First-principles data

RPBE run on Ru self-diffusion along the coincidence interface of Ru(0001) with β-Si3N4(0001), 25:3 coincidence cell, rotation angle 30°, Si3N4 strained by 2.6% and 2.6% (remark: the same calculation in r2SCAN missed its lab check; an idealized interface) finished: self-interstitial migration barrier along [2-1-10] (Ru) = 2.20 eV, self-interstitial migration barrier along [01-10] (Ru) = 2.20 eV